Simulation summary

Calculations on the aqueous equilibrium [Zn(H2O)6]²⁺ + CH2N5⁻ ⇌ [Zn(CH2N5)(H2O)5]⁺ + H2O (ligand, in any protonation state: 5-aminotetrazolate) with ωB97M-V/SMD//B3LYP-D4 with 12 explicit outer waters plus a DLPNO-CCSD(T) correction found without them (remark: the same calculation in ωB97M-V/SMD missed its lab check; the method's mean absolute error on like measurements is 2.3 log units) yield a decadic logarithm of the complexation constant at 25 °C of 1.8.
With HSE06 on r²SCAN geometries, we obtain for an O atom (bonded to 3 Ga; 3.14 Å from the defect) at an O vacancy holding one H (charge +1; as H on metal; the missing O was bonded to 1 In and 2 Ga; nearest metals Ga at 1.9 Å, In at 2.5 Å, Ga at 2.9 Å, Ga at 2.9 Å and Ga at 3.3 Å) in a-InGaZnO (In:Ga:Zn = 1:4:1) (remark: such values missed their lab check; a learned potential made the glass) a C_Q (e²qQ/h) of ¹⁷O of 5.13 MHz.
With ωB97M-V without VV10//ωB97X-D3(BJ), we obtain for gaseous Al(Me-amd) (name: (N,N'-dimethylacetamidinato)aluminium) a μ of 4.38 D.
Calculations on the gas-phase reaction MoCp(CO)2(NO) → MoCp(CO)(NO) + CO with ωB97M-V//PBE0-D3(BJ) in PySCF (remark: this method missed its lab check; a ground state's spin is unsure) yield a ΔH_rxn at 298 K of 203.3 kJ/mol.
Calculations on AlH3(N(CH3)3) adsorbed on Al/Ni-terminated NiAl(110) precovered with 6.4 Cl per nm² (surface cell area 0.94 nm²) with r²SCAN+rVV10//rev-vdW-DF2 (remark: the same calculation in rev-vdW-DF2 missed its lab check on clean surfaces; the layer rearranges into a higher form than its reference, and a lower one may exist; the search may have missed a lower arrangement of the layer) yield an energy of adsorption (negative = exothermic) of -3.01 eV and a weakening of adsorption relative to the clean surface (positive if weaker) of -0.67 eV.
Calculations on CH2NH2* → CH2* + NH2* on Al/Co-terminated CoAl(110) with optB88-vdW//rev-vdW-DF2 (remark: the same calculation in rev-vdW-DF2 missed its lab check) yield an Ea from the adsorbed reactant of 0.69 eV.
With scalar-relativistic r²SCAN, we obtain for a neutral Be atom interacting with a neutral Re atom in vacuum (lowest electronic state found, unrestricted calculation) a ⟨S²⟩(R = 1 Å) of 0.77, a ⟨S²⟩(R = 1.1 Å) of 3.90, a ⟨S²⟩(R = 1.2 Å) of 3.95, a ⟨S²⟩(R = 1.3 Å) of 3.98, a ⟨S²⟩(R = 1.4 Å) of 3.97 and a ⟨S²⟩(R = 1.5 Å) of 3.95.
Calculations on an O atom (bonded to 1 In, 1 Ga and 2 Zn; 3.54 Å from the defect) at interstitial H (charge +1; as a hydroxyl; nearest metals Zn at 2.4 Å, Zn at 2.4 Å, In at 2.7 Å, In at 2.8 Å and In at 2.8 Å) in a-InGaZnO (In:Ga:Zn = 2:1:3) with HSE06 on r²SCAN geometries (remark: such values missed their lab check; a learned potential made the glass) yield a C_Q (e²qQ/h) of ¹⁷O of -2.72 MHz.